amorphous InGaZnO4 generated with a cooling rate of 270 K/ps, O atom (bonded to 2 In and 1 Zn at 1.87 to 2.21 Å), defect-free, melt-quenched sample 1 | HSE06 on r2SCAN geometries (remark: such values missed their lab check; a learned potential made the glass) | ¹⁷O quadrupole coupling constant (C_Q): 6.39 MHz